First-principles data

Q: What does PBEsol give for Sn substituting for Cd (site 2 of 2) in CdZnO2 (space group P3m1) (1 in 8)?
A: The unit-cell edge length a is 3.364 Å, the c-axis lattice parameter is 11.26 Å, the average distance from the dopant site to its 4 nearest neighbors is 2.017 Å and the volume change per atom is -0.234 %.